Simulation summary

formula & case & functional & remark & band position (harmonic approximation) [cm^-1] \\
\hline
α-cristobalite SiO2(101) with a single-silanol density of 4.9 nm⁻² & band of the bend of OH bonded to Hf and Si (one mode per cell) at the reacting site after the step O-HfBr3* + H2O → O-HfBr2(OH)* + HBr (earlier: HfBr4 binds at O-H and loses Br as HBr), supercell cross-section 1.6 nm² & r²SCAN+rVV10 & such values missed their lab check in r2SCAN+rVV10; the product may have lower forms & 986 \\